Computed values

| formula | symmetry | case | theory | result |
|---|---|---|---|---|
| PdCu7In4 | P-3m1 | - | AM05 | electronic DOS in a window of about ±0.4 eV centered on the Fermi energy 0.231 states/eV per atom |
| SbVSe2Te2 | P2/m | +2% biaxial strain in the (100) plane, other dimensions held | GGA-PBEsol | electronic DOS in a window of about ±0.4 eV centered on the Fermi energy 0.508 states/eV per atom; largest local spin magnetic moment μ_spin 1.106 Bohr magnetons; average in-plane normal stress (+ tensile, − compressive) 2.196 GPa |